r²SCAN run on ZrCr2 (#63), (100) facet finished: surface energy per unit area = 2.01 J/m2
r²SCAN run on MnCu7 (#225) finished: average volume per atom = 11.9 Å³ per atom
the RPA on a reaction (on r2SCAN's orbitals, with some energies from r2SCAN) run on LiMgAlH6 (#146), reaction: emptying_H2 (remark: from its rivals) finished: average H2 desorption energy for complete release (RPA) = 0.65 eV per molecule
r²SCAN run on Hf4BN2 (Cmcm) finished: net magnetization = 0.00 μB/atom
r²SCAN run on Sb3O4F (#14) finished: shear elastic modulus = 17 GPa, Young's modulus = 42 GPa
r²SCAN run on SrLaZnRuO6 (#4) finished: maximum local magnetic moment = 1.53 μ_B, spontaneous magnetization = 0.00 T, magnetic energy difference ΔE = E_other − EFM (lowest-energy other order) = -17 meV per magnetic atom
r2SCAN+U+rVV10 run on CuSiO3 (Pmma) finished: maximum local magnetic moment = 0.74 μ_B, spontaneous magnetization = 0.00 T, magnetic energy difference ΔE = E_other − EFM (lowest-energy other order) = -2 meV per magnetic atom
r²SCAN run on YCo6Ga6 (#71) finished: theoretical density = 8.00 g/cm³, formation energy with respect to competing phases = -16 meV per atom, cohesive energy Ec = 4.12 eV/atom, N(EF) = 0.48 per eV per atom
GGA-PBEsol run on MnFe2Co3 (#123) finished: maximum local magnetic moment = 2.93 μ_B, spontaneous magnetization = 2.37 T, absolute value of the spin polarization at EF = 26 %, magnetic energy difference ΔE = E_other − EFM (lowest-energy other order) = 102 meV per magnetic atom
r2SCAN+rVV10 run on AgCu2SbTe4 (#121), (112) facet finished: surface energy per unit area = 0.40 J/m2
HSE06, with r2SCAN's spin-orbit correction run on stannite-type Cu2CdSiTe4 finished: calculated absorber band gap in the cell = 1.16 eV
HSE run on YAlCO (#186) finished: calculated band gap = 2.20 eV